Within DFT-PBEsol, cubic NaSbF$_{6}$ in Fm$\bar{3}$m is found to have a Hill-averaged Poisson ratio of 0.320, a v$_{L}$ (polycrystal) of 3.396 km s⁻¹, an aggregate shear-wave velocity V$_{S}$ of 1.749 km s⁻¹ and an elastic Debye temperature θ$_{D}$ of 219.6 K.
Within DFT-PBEsol, cubic AgRu$_{2}$Nb in Fm$\bar{3}$m (remark: without LO-TO splitting) is found to have a top zone-centre optical mode of 203 1/cm.
Within MACE-MPA-0 (machine-learned potential), hexagonal HfMnSi in P6$_{3}$/mmc is found to have an E$_{form}$ of -0.48 eV/atom.
Within DFT-PBE, hexagonal NiRhCo$_{2}$P$_{2}$ in P$\bar{6}$2m (uniaxial strain ∥ [0001]: +1%) is found to have a maximum site-projected spin moment of 0.511 μ_B, a strain energy E$_{s}$ of 0.268 meV/atom and a uniaxial stress (+ tensile, − compressive) of 0.716 GPa.